Calculated properties

According to PBE, monoclinic Al2 B1 Ga1 In4 Sb8 in Cm, no. 8 has a mean Ga–neighbor distance (4 nearest neighbors) of 2.737 angstrom and a mean B–neighbor distance (4 nearest neighbors) of 2.455 angstrom. At the PBEsol level, monoclinic ordered In0.2Ga0.4Al0.4N in Cm, no. 8 shows a mean Ga–neighbor distance (4 nearest neighbors) of 1.957 angstrom and a mean In–neighbor distance (4 nearest neighbors) of 2.130 angstrom. At the r2SCAN level, orthorhombic ordered Al0.25Ga0.75As0.75Sb0.25 in Pmm2, no. 25 shows a mean Ga–neighbor distance (4 nearest neighbors) of 2.517 angstrom. At the PBEsol level, triclinic ordered Al0.75Ga0.25Te0.25Se0.25S0.5 in P1, no. 1 shows a mean Ga–neighbor distance (4 nearest neighbors) of 2.489 angstrom. At the PBEsol level, monoclinic ordered In0.2Ga0.4Al0.4P in Pm, no. 6 shows a mean Ga–neighbor distance (4 nearest neighbors) of 2.368 angstrom and a mean In–neighbor distance (4 nearest neighbors) of 2.497 angstrom. According to PBEsol, monoclinic ordered In0.4Al0.4Ga0.2As in C2, no. 5 has a mean Ga–neighbor distance (4 nearest neighbors) of 2.460 angstrom and a mean Al–neighbor distance (4 nearest neighbors) of 2.464 angstrom. At the PBE level, Al2GaB3P6 in Cm shows a mean Ga–neighbor distance (4 nearest neighbors) of 2.303 angstrom and a mean Al–neighbor distance (4 nearest neighbors) of 2.298 angstrom. According to LDA, monoclinic ordered In0.375Al0.375Ga0.25As in Pm, no. 6 has a mean Ga–neighbor distance (4 nearest neighbors) of 2.455 angstrom and a mean Al–neighbor distance (4 nearest neighbors) of 2.451 angstrom. At the PBE+D3(BJ) level, In3Al2GaSe6 in Cm shows a mean Ga–neighbor distance (4 nearest neighbors) of 2.609 angstrom and a mean Al–neighbor distance (4 nearest neighbors) of 2.533 angstrom. According to PBEsol, InGaAl2S6 in Cm (remark: doubtful) has a mean Ga–neighbor distance (4 nearest neighbors) of 2.304 angstrom. According to PBE, monoclinic Al3 Ga1 In2 P6 in Cm, no. 8 has a mean Ga–neighbor distance (4 nearest neighbors) of 2.380 angstrom and a mean In–neighbor distance (4 nearest neighbors) of 2.542 angstrom. At the PBE level, monoclinic ordered In0.5Al0.375Ga0.125N in Pm, no. 6 shows a mean Ga–neighbor distance (4 nearest neighbors) of 2.030 angstrom and a mean Al–neighbor distance (4 nearest neighbors) of 1.952 angstrom. At the r2SCAN level, monoclinic ordered GaAs0.2Sb0.8 in Cm, no. 8 shows a mean Ga–neighbor distance (4 nearest neighbors) of 2.617 angstrom. According to PBE, orthorhombic ordered In0.75Ga0.25P0.5As0.5 in Fmm2, no. 42 has a mean Ga–neighbor distance (4 nearest neighbors) of 2.455 angstrom. At the PBEsol level, In2Sc2GaAlN6 in Cm shows a mean Ga–neighbor distance (4 nearest neighbors) of 1.972 angstrom and a mean Sc–neighbor distance (4 nearest neighbors) of 2.085 angstrom. According to PBEsol, monoclinic Al1 Ga2 O6 Sc1 in Cm, no. 8 has a mean Ga–neighbor distance (4 nearest neighbors) of 1.915 angstrom and a mean Al–neighbor distance (4 nearest neighbors) of 1.927 angstrom. According to PBE, monoclinic ordered Ba0.5Sr0.5Al0.5Ga3.5 in Cm, no. 8 has a mean Ga–neighbor distance (4 nearest neighbors) of 2.675 angstrom and a mean Al–neighbor distance (4 nearest neighbors) of 2.687 angstrom. At the PBEsol level, monoclinic Al1 As6 Ga1 In4 in Cm, no. 8 shows a mean Ga–neighbor distance (4 nearest neighbors) of 2.471 angstrom and a mean Al–neighbor distance (4 nearest neighbors) of 2.472 angstrom. According to PBE, orthorhombic ordered In0.5Ga0.5Te in I222, no. 23 has a mean Ga–neighbor distance (4 nearest neighbors) of 3.083 angstrom. At the PBEsol level, monoclinic ordered Al0.125Ga0.875P0.25As0.75 in Cm, no. 8 shows a mean Ga–neighbor distance (4 nearest neighbors) of 2.428 angstrom and a mean Al–neighbor distance (4 nearest neighbors) of 2.429 angstrom. According to PBE, monoclinic Al2 As2 Ga1 In3 Sb4 in Cm, no. 8 has a mean Ga–neighbor distance (4 nearest neighbors) of 2.619 angstrom and a mean In–neighbor distance (4 nearest neighbors) of 2.783 angstrom. At the r2SCAN level, Al5GaP2As3Sb in Cm shows a mean Ga–neighbor distance (4 nearest neighbors) of 2.426 angstrom and a mean Al–neighbor distance (4 nearest neighbors) of 2.474 angstrom. According to PBEsol, orthorhombic ordered K0.5Na0.5Al0.5Ga0.5Te2 in I222, no. 23 has a mean Ga–neighbor distance (4 nearest neighbors) of 2.651 angstrom. At the PBE level, monoclinic ordered In0.25Ga0.5Al0.25P in Pm, no. 6 shows a mean Ga–neighbor distance (4 nearest neighbors) of 2.412 angstrom and a mean In–neighbor distance (4 nearest neighbors) of 2.522 angstrom. At the PBEsol level, In5GaAl2P8 in Fmm2 shows a mean Ga–neighbor distance (4 nearest neighbors) of 2.391 angstrom.